Calculated properties

RbLiZnCl4 [P21/m] / r2SCAN+rVV10 / average volume per atom: 24.6 Å³/atom
Ra2Mg3H10 [C2/m] / r2SCAN meta-GGA / average volume per atom: 13.4 Å³/atom
Sc2Pt3Al [R-3m] / r2SCAN meta-GGA / average volume per atom: 16.9 Å³/atom
LiLaSi [P-62m] / r2SCAN meta-GGA / average volume per atom: 23.6 Å³/atom